First-principles data

strained cells' levels (r2SCAN, without spin-orbit coupling) run on In2SbP in I-42d, temperature: 300, bands: hse06, carriers: electrons, doping: 19 finished: deformation potential Ξ of the conduction band = 6.8 eV